compound, space group, system, functional, result
HfTa2W2C5, R-3m, no spin, r²SCAN, density 14.55 g/cm³; cohesive energy 8.01 eV/atom; states at Fermi level 0.32 per eV per atom
KCl₃, #12, -, HSE, computed least direct gap 3.48 eV
ZnRh₂O₄, #227, -, r²SCAN, density 7.20 g/cm³; energy above competing phases -39 meV/atom; cohesive energy 4.53 eV/atom
GaAlTe3, Pcca, -, r²SCAN+rVV10, volume 33.2 Å³/atom
Tm2Tc2O7, Fd-3m, -, r²SCAN, volume 11.8 Å³/atom
Li₃SbS₄, #121, "ion: Li, by: vacancy, directions: 1", a learned potential (on structures that it relaxed and DFT didn't), "migration barrier for Li by vacancies, by a learned potential 0.36 eV"
CsTlHfO₃, #63, -, an optimally tuned hybrid (PBE-based), tuned share of exact exchange at short range 25.2 %; spread of the Wannier function that it's tuned on 1.43 Å²
HfMoO₄(TeO₃), #8, no spin, r²SCAN, volume 18.3 Å³/atom
KBiSCl₂, #11, -, r²SCAN, density 3.84 g/cm³; cohesive energy 3.06 eV/atom
LiRh, Pm-3m, -, r²SCAN, density 7.58 g/cm³; energy above competing phases 244 meV/atom; cohesive energy 3.44 eV/atom; states at Fermi level 0.89 per eV per atom
PbAu₂O₂, #15, -, r²SCAN, computed band gap 0.98 eV
Li3TaTe4, P-43m, -, r²SCAN, volume 36.6 Å³/atom
UGa2, P6/mmm, -, r²SCAN, energy given off in reacting with ice 3.26 eV per molecule
NiSO₄, #63, -, r²SCAN, net magnetic moment 0.00 μB/atom
MgZr₂N₂Cl₄, #164, -, r²SCAN+rVV10, formation energy -2.20 eV/atom
Y₂CI₂, #164, -, HSE, computed least direct gap 1.61 eV